Compound & Case & Theory & Remark & Mean length of the stretching bonds [Å] & Cartesian force constant between the bond's two atoms (along the bond) [eV/Å²] \\
\hline
alpha-cristobalite SiO$_{2}$ (101) surface carrying 4.9 × 10¹⁴ single silanols/cm² & band of the Si-O stretch of OH bonded to Si (2 modes per cell) at the reacting site after the step O-HfI3* + NH3 → O-HfI2(NH2)* + HI (earlier: HfI4 binds at O-H and loses I as HI), 1.6 nm² cell & r²SCAN+rVV10 & the product may have lower forms & 1.612 & 29.0 \\